Calculated properties

## fluorinated monoclinic HfO2(-111) surface with 18.3 F atoms per nm², one impact of a neutral 5 eV Cl atom, incident along the normal, on a line that passes 1.14 Å from F 1.0 Å above the top and 1.30 Å from Hf 0.5 Å below the top, slab at 0 K
r2SCAN molecular dynamics results
remark: not checked against measurements; one trajectory, not a mean
angle of reflection θ_r of Cl relative to the normal: 23 degrees
scattering angle of reflected Cl relative to the incident direction: 157 degrees